DFT results

[DFT (PBEsol)] hydroxylated m-HfO₂(1̄11) surface (OH coverage: 2.3 nm⁻² terminal, 2.3 nm⁻² bridging), band of the Hf-O stretch of OH bonded to Hf and Zn (one mode per cell) at the reacting site after the step O-H* + ZnEt2 → O-ZnEt* + C2H6, 1.3 nm² cell (remark: not checked against measurements; the product may have lower forms): IR intensity per cell with the field normal to the surface = 15 km/mol
[harmonic transition-state theory on RPBE//rev-vdW-DF2] HCOOH* → HCOO* + H* on Mo(321) precovered with 2.7 CH₂CHCH₂/nm², 1.11 nm² cell: log10 kf(200 °C) in s⁻¹ = 11.4, log10 kf(300 °C) in s⁻¹ = 11.7, log10 kf(400 °C) in s⁻¹ = 11.9, log₁₀(k_−1/s⁻¹), reverse step, per site with θ = 1 for each reacting adsorbate, T = 300 °C = -1.7
[harmonic transition-state theory on rev-vdW-DF2] reaction Cu(P(CH3)3)(acac)* → Cu(CH3C(O)CHC(CH2)O)(P(CH3)3)* + H* on Al/Cu-terminated η2-CuAl(001) (axes b < c < a), acac: acetylacetonate (remark: this method missed its lab check on barriers; a bond is so stretched that an adsorbate may be little more than its pieces): log₁₀(k_−1/s⁻¹), reverse step, per site with θ = 1 for each reacting adsorbate, T = 300 °C = 1.7
[r2SCAN meta-GGA] h-BN [P63/mmc], B on N's site next to B on N's site, at the measured lattice, charge 0 (remark: such values missed their lab check, which had only other elements): initial-state B 1s core-level shift (CLS) in binding energy vs. pristine bulk, mean over 2 atoms 0.9 Å from the defect centre = -2.19 eV, B 1s EB(defective) − EB(pristine) in the initial-state picture for an atom 1.3 Å from the defect centre = -0.80 eV, initial-state B 1s core-level shift (CLS) in binding energy vs. pristine bulk, mean over 2 atoms 2.0 Å from the defect centre = -1.07 eV, initial-state B 1s core-level shift (CLS) in binding energy vs. pristine bulk, mean over 2 atoms 2.5 Å from the defect centre = 0.41 eV, B 1s EB(defective) − EB(pristine) in the initial-state picture for an atom 3.7 Å from the defect centre = -0.66 eV, B 1s EB(defective) − EB(pristine) in the initial-state picture for an atom 3.9 Å from the defect centre = 0.31 eV